Simulation summary

DFT-r2SCAN predicts that orthorhombic Ta₂Nb₃O₁₂ (tantalum niobium oxide) (space group Pbcn, no. 60) has a density of 4.46 g/cm³, an energy above competing phases of 98 meV/atom, a cohesive energy of 6.94 eV/atom and a states at Fermi level of 0.32 per eV per atom.
vdW-DF3-opt2 gives beta-InSe (space group P63/mmc) a density of 5.41 g/cm³ and an energy above competing phases of -15 meV/atom. In the lab, it shows a density of 5.55 g/cm³ (hexagonal).